Cd2 Pb2 Se5 Sn1 (space group Cm), on the lattice of Pb2Cd2ZnSe5; DFT (r2SCAN); theoretical bandgap: 0.64 eV
Bi1 Cs1 Na2 (space group Fm-3m); hybrid DFT (HSE06); theoretical bandgap: 0.55 eV
C6H4S4 (space group P2_1/c); PBEsol+D3(BJ); theoretical bandgap: 1.19 eV
Ag6 Hf1 Mg3 Ti2 (space group Cmmm), -1% uniaxial strain along [100]; MS-PBEl; theoretical bandgap: 0.00 eV